Simulation summary

We ran PET-OMAD-S+D3(BJ) (machine-learned potential) on InAlSe3 in #160 and found that its elastic constant C44 is 15.24 GPa and its Poisson's ratio (Hill average) is 0.301.
We ran SevenNet-l3i5 (machine-learned potential) on Ba4LaO5 in #79 and found that its elastic constant C44 is 29.45 GPa, its Poisson's ratio (Hill average) is 0.306, its longitudinal speed of sound in a polycrystal is 3.912 km/s, its transverse speed of sound in a polycrystal is 2.068 km/s and its elastic Debye temperature is 246.8 K.
We ran DFT-HSE06 on Ba2ScTiO6 in #225 and found that its elastic constant C44 is 79.80 GPa, its largest spin moment on one atom is 0.192 μB, its Poisson's ratio (Hill average) is 0.299, its longitudinal speed of sound in a polycrystal is 6.583 km/s, its transverse speed of sound in a polycrystal is 3.524 km/s and its elastic Debye temperature is 491.8 K.
We ran SevenNet-l3i5 (machine-learned potential) on CuGePS in #160 and found that its elastic constant C44 is 25.39 GPa, its Poisson's ratio (Hill average) is 0.327, its longitudinal speed of sound in a polycrystal is 5.060 km/s, its transverse speed of sound in a polycrystal is 2.568 km/s and its elastic Debye temperature is 320.3 K.
We ran SevenNet-0 (machine-learned potential) on NiCu3Al3 in #160 and found that its elastic constant C44 is 40.16 GPa, its Poisson's ratio (Hill average) is 0.364, its longitudinal speed of sound in a polycrystal is 5.073 km/s, its transverse speed of sound in a polycrystal is 2.347 km/s and its elastic Debye temperature is 332.9 K.
We ran SevenNet-0 (machine-learned potential) on FePt5 in #189 and found that its elastic constant C44 is 29.94 GPa, its Poisson's ratio (Hill average) is 0.418, its longitudinal speed of sound in a polycrystal is 4.007 km/s, its transverse speed of sound in a polycrystal is 1.506 km/s and its elastic Debye temperature is 206.4 K.
When ZrPd2Zn2 in P4/mbm is calculated with DFT-PBEsol, the elastic constant C44 is 59.79 GPa, the Poisson's ratio (Hill average) is 0.335, the longitudinal speed of sound in a polycrystal is 4.937 km/s, the transverse speed of sound in a polycrystal is 2.462 km/s and the elastic Debye temperature is 330.8 K.
We ran PET-OMat-S (machine-learned potential) on MgAl2GeN4 in #121 and found that its elastic constant C44 is 152.1 GPa, its Poisson's ratio (Hill average) is 0.250, its longitudinal speed of sound in a polycrystal is 8.965 km/s, its transverse speed of sound in a polycrystal is 5.174 km/s and its elastic Debye temperature is 761.6 K.
We ran MACE-MPA-0 (machine-learned potential) on Ti2TaRh3 in P4/mmm and found that its elastic constant C44 is 64.43 GPa, its Poisson's ratio (Hill average) is 0.369, its longitudinal speed of sound in a polycrystal is 5.183 km/s, its transverse speed of sound in a polycrystal is 2.361 km/s and its elastic Debye temperature is 319.8 K.
When Cu2CoBr4 in I-42m is calculated with MACE-MPA-0 (machine-learned potential), the elastic constant C44 is 13.15 GPa, the Poisson's ratio (Hill average) is 0.281, the longitudinal speed of sound in a polycrystal is 2.562 km/s, the transverse speed of sound in a polycrystal is 1.415 km/s and the elastic Debye temperature is 157.7 K.
We ran PET-MAD-S 1.6 (machine-learned potential) on Zr2AgIn in #123 and found that its elastic constant C44 is 64.87 GPa, its Poisson's ratio (Hill average) is 0.336, its longitudinal speed of sound in a polycrystal is 4.166 km/s, its transverse speed of sound in a polycrystal is 2.069 km/s and its elastic Debye temperature is 251.4 K.
When Sn2Si5C6Ge in R3m is calculated with PET-MAD-S 1.6 (machine-learned potential), the elastic constant C44 is 94.18 GPa, the Poisson's ratio (Hill average) is 0.235 and the Vickers hardness (empirical estimate) is 16.08 GPa.